Computed values

Calculations on BiMn7O12 (Cm) with DFT (r2SCAN) yield a net magnetic moment of 1.40 μB/atom.
With DFT (r2SCAN), we obtain for MnHfSr2O6 (No. 225) a net magnetic moment of 0.00 μB/atom.
Calculations on PdCoGeSi (No. 25) (in the CoNiGeSi lattice) with DFT (PBE) yield a net magnetic moment of 0.05 μB/atom.
Calculations on SmSbTe (No. 129) (+1.5% shear, axes [110] and [001]) with DFT (r2SCAN) yield a net magnetic moment of 1.75 μB/atom.
With DFT (r2SCAN), we obtain for CoCu (P-6m2) a net magnetic moment of 0.88 μB/atom.
Calculations on NiAg2GeO4 (No. 25) with DFT (PBEsol) yield a net magnetic moment of 0.08 μB/atom.
With DFT (LDA), we obtain for RhCo6Ni5 (P3m1) a net magnetic moment of 1.14 μB/atom.
With DFT (PBE), we obtain for VTiO3 (No. 161) ((10-10) biaxial strain, ε = -2%) a net magnetic moment of 0.00 μB/atom.
Calculations on Co2FeMn (No. 123) with DFT (LDA) yield a net magnetic moment of 2.24 μB/atom.
With PW91, we obtain for thiospinel MnSc2S4 (uniaxially strained by +0.8% along [001]) a net magnetic moment of 0.71 μB/atom.
Calculations on Mn2SO4F2 (No. 15) with PBE+U yield a net magnetic moment of 0.00 μB/atom.
With DFT (PBEsol), we obtain for InNiCo2 (No. 139) a net magnetic moment of 0.76 μB/atom.